First-principles data

* N dangling bond (backed by three Ga) near the interface of HfO₂ on GaN(0001), 1.2 Å into the GaN from interface 2, the N face, (000-1), of GaN against HfO2, total charge 0, reaction: N• + H2 → N-H + H: r²SCAN (remark: one path at one site in one model; the released atom ends up bonded, not free; the products have a lower arrangement; not checked against measurements) energy of the final state relative to the neutral dangling bond alone and H2 in the gas -1.11 eV